DFT results

r2SCAN+rVV10 run on AlAs4In3 (P-43m), lead incorporated on the aluminum sublattice (Pb_{Al}), alloy with an ordered atomic arrangement finished: Bader charge of the Pb atom in charge state +1 = 0.64 e